Task: estimate the GGA-PBEsol result for a sheet of GeSb2Se2Te2 (remark: doubtful).
Answer: ionization potential (IP) 5.6 eV

Q: What does GGA-PBEsol give for the point defect V(Ag)⁰ (site 4 of 4) in Ag-Al compound AgAl (Pm, #6) (periodic cell with 32 atoms)?
A: The density of states within about 0.4 eV of the Fermi energy is 0.322 states/eV per atom.

Q: What does MACE-MPA-0 (machine-learned potential) give for the (001) surface of CoCu3 (Cmcm) (3.5 Å film)?
A: The E_surf is 1.6 J/m2.

Task: estimate the r2SCAN meta-GGA result for hafnium ditelluride(001) (Fd-3m, #227) (film 14.1 angstroms in thickness).
Answer: average nearest-neighbor distance 2.835 Å, extent of the slab's atomic coordinates along the surface normal 11.99 Å and separation of the closest pair of atoms 2.759 Å